Computed values

Crystal & Symmetry & System & observed & Method & Remark & Specific surface energy [J m⁻²] \\
\hline
Zn$_2$Sr$_3$Ba & C2/m & (110) slab, 12.8 Å thin film & - & r²SCAN+D3(BJ)-ATM & - & 0.59 \\
Hf$_4$S & P2/c & (001) slab, 5.7 Å thin film & - & DFT (r2SCAN) & - & 1.99 \\
GaMo$_2$C & R3m & (11-20) slab, 9.0 Å thin film & - & DFT (r2SCAN) & - & 2.35 \\
In$_6$CuSb$_2$ & P-62m & (10-10) slab, 6.8 Å thin film & - & DFT-PBEsol & - & 0.41 \\
MgRh5Zn4 & P4/mmm & (110) surface, 8.5 Å film & - & DFT (r2SCAN) & - & 1.81 \\
TiCo2P2 & P-3m1 & (11-20) surface, 5.4 Å film & - & DFT-PBEsol & - & 2.16 \\
TiZrN & C2/m & (001) slab, 4.9 Å thin film & - & PET-OMat-S (machine-learned potential) & - & 1.60 \\
Sc2CoSi2 & C2/m & (010) surface, 7.8 Å film & - & MACE-MPA-0 (machine-learned potential) & - & 1.90 \\
SnGeSSe & Pmmn & (100) slab, 9.9 Å thin film & - & DFT-PBEsol & - & 0.46 \\
SnAu$_2$BaS$_4$ & I222 & (010) slab, 11.5 Å thin film & - & r²SCAN+SOC & doubtful: it includes the strain energy of another functional's geometry & 0.15 \\
V & Im-3m & (001) slab, 10.4 Å thin film & V (bcc, Im-3m): mean surface energy 2.5 J/m² & PET-OMat-S (machine-learned potential) & - & 2.41 \\
K$_5$H$_3$F$_2$ & C2/m & (010) slab, 5.8 Å thin film & - & DFT-PBEsol & - & 0.37 \\